Simulation summary

freestanding ZrO2 membrane with (211) faces and 4 cation layers, derived from the antipolar orthorhombic Pbca polymorph, indexed on a 10.1 × 5.3 × 5.1 Å cell, bare by one-shot HSE06 on r2SCAN+rVV10 orbitals and geometries (remark: this method missed its lab check; the k-mesh can miss a band edge) => E_vac − E_VBM(bulk) averaged over both surfaces 8.17 eV
polar o-phase (Pca21) HfO2 (110) film with 8 layers of metal ions and vacuum on both sides, polar axis c, with 1 HF taken up on each face per 36 Å² cell by HSE06 on r2SCAN+rVV10 geometries (remark: this method missed its lab check; sensitive to the arrangement of H; the k-mesh can miss a band edge) => E_vac − E_VBM(bulk) averaged over both surfaces 8.42 eV